Simulation summary

RbTaSBr4 in C2, monoclinic
functional: rVV10
theoretical min. direct gap: 1.974 eV

SnGe in Cm, monoclinic
functional: optB86b-vdW
density of electronic states g(E) within roughly 0.2 eV on either side of the Fermi level: 0.424 states/eV per atom
average electron speed at the Fermi level: 5.915 10⁵ m/s

InGa2AlO6 in R-3, +1.5% biaxial strain in the (0001) plane
functional: r2SCAN
strain along the (0001) plane normal: -0.831 %

M'-LuTaO4 in P2/c, +2.4% biaxial strain in the (100) plane, other dimensions held
functional: HSE06
theoretical energy gap: 5.90 eV